First-principles data

According to r2SCAN, nitinol [R-3m, No. 166] has a computed band gap of 0.00 eV. Experimentally, TiNi (austenite, Pm-3m) has a band gap of 0 eV (metallic, no gap).
According to HSE06, Li2MgSiS4 [I-4, No. 82] has a computed band gap of 4.54 eV.